Computed values

| compound | symmetry | case | measured | functional | result |
|---|---|---|---|---|---|
| braunite Mn₇O₁₂Si | - | - | formation enthalpy -4260 kJ/mol (braunite, 298.15 K) | r2SCAN+D4 | formation energy -2.30 eV/atom |
| scheelite-type NaIO4 | I41/a | on the r2SCAN+D4 structure | - | r2SCAN meta-GGA | electronic permittivity 3.03 |